First-principles data

## hexagonal vanadium monoxide [P6_3mc]
N12 results
average DOS within approximately ±0.4 eV of the Fermi level: 1.065 states/eV per atom
energy relative to the R-3m phase: 52.49 meV per atom